First-principles data

At the r²SCAN level, B20 NiSi (P213) shows an average vacancy-set energy of -0.36 eV.
According to r²SCAN, NbMo5 (Cmmm) has an average vacancy-set energy of 3.49 eV.
According to r²SCAN, Mn2Al13 (P-1) has an average vacancy-set energy of 0.83 eV.
At the r²SCAN level, Mn5Co2 (R-3m) shows an average vacancy-set energy of 1.38 eV.
At the r²SCAN level, Ni2Pt3 (P-1) shows an average vacancy-set energy of 1.14 eV.
According to r²SCAN, Pd7Cu (Fm-3m) has an average vacancy-set energy of 1.27 eV.
According to r²SCAN, ScGe2 (Cmcm) has an average vacancy-set energy of 1.43 eV.
At the r²SCAN level, Y2CuIn8 (P4/mmm) shows an average vacancy-set energy of 0.44 eV.